Calculated properties

Compound, Space group, Case, Method, Remark, Result
β-Si3N4(0001) slab with 6.0 NH2 and 6.0 NH surface sites per nm², -, "reaction N-H* + SnMe(NMe2)3 → N-SnMe(NMe2)2* + HNMe2 (first ligand exchange), cell area 1.50 nm²", r2SCAN+rVV10, -, top of the slab's occupied states referenced to vacuum before the step -4.24 eV; E_LUMO of the slab vs. vacuum (before the step) -0.54 eV; out-of-plane dipole moment change per cell from the starting surface to the transition state (outward positive) -0.26 e Å
amorphous gallium-zinc oxide (1:5 Ga:Zn), -, "Zn atom (bonded to 4 O; 3.65 Å from the defect) at interstitial H (charge -1; as H on metal; nearest metals Zn at 1.6 Å, Zn at 1.7 Å, Zn at 3.1 Å, Zn at 3.5 Å and Ga at 3.5 Å)", HSE06 on r2SCAN geometries, such values missed their lab check; a learned potential made the glass; usually not the lowest form at this charge; includes a lasting rearrangement of the glass, zinc-67 quadrupolar coupling C_Q 17.6 MHz
CoSi, P2_13, "free-standing wire, 0.78 nm across and running along [100],, periodic Co10Si10 cell of 20 atoms, current parallel to the wire, at 300 K", RPBE on rescaled r2SCAN geometries, not checked against measurements; functionals differ widely on its moments, ballistic conductance G_b 1.68 G₀; Sharvin conductance per unit cross section G_Sh/A 0.263 ×10¹⁵ S/m²; specific ballistic conductance (G/A) divided by its bulk value 3.49; electrical conductivity normalized to the bulk value for the same constant relaxation time 2.32
amorphous indium-zinc oxide (1:2 In:Zn), -, "Zn atom (neighbours O at 1.94, 2.03, 2.08, 2.11 and 2.16 Å; nearest metal Zn at 2.68 Å; 2.79 Å from the defect) at interstitial H (charge +1; as a hydroxyl; nearest metals Zn at 2.2 Å, In at 2.5 Å, In at 2.7 Å, Zn at 2.8 Å and Zn at 2.9 Å)", r2SCAN meta-GGA, such values missed their lab check; a learned potential made the glass, zinc-67 quadrupolar coupling C_Q -13.9 MHz; asymmetry parameter of the nuclear quadrupole interaction 0.78
monoclinic Ga2O3, -, "pair made of a S-for-O substitution and a vacant O site (SO–VO), O sites with 3 Ga ligands, mean bond length 1.91 Å, and 3 Ga ligands, mean bond length 1.87 Å, net spin moment 1 μB when the charge is +1 and 0 μB when it is 0, metastable geometry at charge +1", r2SCAN meta-GGA, one charge is never the lowest (negative U); the host also self-traps holes; such energies were too low in their lab check, "vertical transition energy for radiative hole capture, initial charge state 0 0.20 eV; E_opt (vertical), hole photoionization to the valence band from charge +1 2.27 eV"
hexagonal AlN (P63mc) in which O substitutes for 1.39% of the N (dopant concentration 6.7×10²⁰ cm⁻³), -, "periodically doped with neutral impurities, r2SCAN cell parameters from before doping, excluding SOC", TASK on r2SCAN geometries, the same calculation in HSE06 missed its lab check; the Fermi level is uncertain; the sampled k-points may miss some valleys, Fermi level relative to the valence band maximum 6.415 eV; blue shift of the absorption edge 0.623 eV
Co substituting for Ti at the (113) twin boundary in C54 TiSi2, -, "2.79 solute atoms per nm², with a the shortest axis and c the longest", r2SCAN + Landauer transport, this method missed its lab check on pure metals' clean boundaries; the solute changed the boundary's structure; may not be converged, ΔRA relative to the clean boundary 0.24 fΩ m²; resistance–area product (RA) 1.91 fΩ m²; mean electron reflectance 53.4 %; Landauer–Büttiker conductance per unit area 0.2798 ×10¹⁵ S/m²
luzonite-type Ga0.75Al0.25As, -, "F-for-As substitution (FAs), alloy with ordered site occupancies", r2SCAN with HSE06 band edges, a charge may not be stable, lowest stable charge state q -2 e
the aqueous oxidation of the Si-H bond of Si(CH3)3-H (a cluster model of hydrogen-rich SiC or SiCO) by HO2⁻, -, "3 further explicit waters, etchant at 1 mol/L, a second alternative to the lowest path found, multistep oxidation", PBE0-D3(BJ)/SMD//B3LYP-D4, this method missed its lab check, "free energy of activation ΔG_act (25 °C, max. rise from reactants or any prior minimum) 104.7 kJ/mol"
layered hexagonal (held flat) AlN with Ca on 16.7% of the cation sites and Zr on 16.7% of the cation sites, -, "clamped to the wurtzite phase's (0001) plane at +2% biaxial strain, one quasi-random Al32Ca8Zr8N48 cell", r2SCAN+rVV10, -, "average volume per cation 22.47 Å^3; c/a ratio 1.354; average in-plane stress (positive = tensile, negative = compressive) -12.3 GPa"
"wurtzite GaN (0001) slab model (space group P63mc, 6 cation layers, no substrate)", -, "2×2 supercell, 2 Cl⁻ adsorbed on the positive surface and as many H⁺ on the negative surface per 35 Å² cell", r2SCAN+rVV10, "not checked against measurements; unsure, as the film's gap is nearly or fully closed in r2SCAN+rVV10; rough", ΔE(S→T) 2.1 eV
gaseous SiMe(OMe), -, name: methoxo(methyl)silicon, binary-encounter-Bethe (BEB) theory on G0W0 levels//ωB97X-D3(BJ), not checked against measurements, "k_ion (Maxwellian electrons, k_BT = 2 eV) 4.7e-16 m³/s; k_ion (Maxwellian electrons, k_BT = 3 eV) 3.1e-15 m³/s; k_ion (Maxwellian electrons, k_BT = 5 eV) 1.8e-14 m³/s; k_ion (Maxwellian electrons, k_BT = 10 eV) 8.5e-14 m³/s"